rev-vdW-DF2 run on Zr₂HfC₃ (space group No. 164) finished: density of states N(E) averaged over approximately E_F ± 0.2 eV = 0.147 states/eV per atom
r2SCAN+SOC run on Heusler MgNi₂In finished: density of states N(E) averaged over approximately E_F ± 0.2 eV = 0.586 states/eV per atom, average Fermi velocity = 5.766 10⁵ m/s
r²SCAN run on TiTaNb₂N₄ (space group No. 99) finished: density of states N(E) averaged over approximately E_F ± 0.2 eV = 0.435 states/eV per atom
GGA-PBEsol run on FeB-type LaSi (space group Pnma) finished: density of states N(E) averaged over approximately E_F ± 0.2 eV = 0.878 states/eV per atom, shear modulus (VRH average) = 42.30 GPa, Young's modulus (Voigt–Reuss–Hill average) = 106.5 GPa, ν_H = 0.259, v_L (polycrystal) = 4.821 km s⁻¹, transverse wave speed c_T in a polycrystalline solid = 2.748 km s⁻¹
GGA-PBEsol run on NbMo₂ (space group No. 139) finished: density of states N(E) averaged over approximately E_F ± 0.2 eV = 0.502 states/eV per atom, average Fermi velocity = 7.596 10⁵ m/s, shear modulus (VRH average) = 105.2 GPa, Young's modulus (Voigt–Reuss–Hill average) = 276.7 GPa, elastic stiffness constant C11 = 442.2 GPa, elastic stiffness constant C12 = 154.2 GPa
r²SCAN run on Ru₂Al₃ (space group No. 139) finished: density of states N(E) averaged over approximately E_F ± 0.2 eV = 0.239 states/eV per atom, Drude plasma energy ħω_p averaged over directions = 4.420 eV, intraband plasma energy for polarisation parallel to the basal plane = 4.955 eV, bare c-axis plasma frequency ω_p,c = 3.083 eV, orientationally averaged ρλ figure of merit = 16.91 10⁻¹⁶ Ω m², in-plane ρλ product = 13.75 10⁻¹⁶ Ω m²
LDA run on rock salt ZrN (space group No. 225) finished: density of states N(E) averaged over approximately E_F ± 0.2 eV = 0.317 states/eV per atom, average Fermi velocity = 10.59 10⁵ m/s
GGA-PBEsol run on B2 AlPt finished: density of states N(E) averaged over approximately E_F ± 0.2 eV = 0.331 states/eV per atom, Drude plasma energy ħω_p averaged over directions = 8.030 eV, orientationally averaged ρλ figure of merit = 8.017 10⁻¹⁶ Ω m²